crystal  space group  case  method  remark  result
β-silicon nitride  #176  Na atom occupying a Si lattice site  r2SCAN  this charge state isn't settled  Na–N nearest-neighbour bond length for charge +3 2.32 Å; displacement of Na from the lattice site in charge state +3 2.58 Å; Na–N nearest-neighbour bond length for charge 0 2.37 Å; displacement of Na from the lattice site in charge state 0 2.25 Å; Na–N nearest-neighbour bond length for charge -1 2.24 Å; displacement of Na from the lattice site in charge state -1 2.14 Å
aluminum nitride  -  Na interstitial  HSE06  -  Na–N nearest-neighbour bond length for charge +1 2.10 Å